Q: What does r2SCAN on r2SCAN+rVV10 geometries give for a surface Ge atom (bonded to 3 Ge, and to F of the adsorbate; 0.4 Å below the adsorbate-free surface's top heavy atom) beside reacted SF4 (split into F2S (on Ge) and 2 × F (on Ge)) on p(2×2) asymmetric-dimer reconstruction of clean Ge(100) (coverage 0.78 per nm²) (remark: other products may be lower)?
A: The Bader effective charge of germanium in the ground state is 0.61 e and the net Bader charge of the core-ionized germanium atom, core-hole charge included is 0.43 e.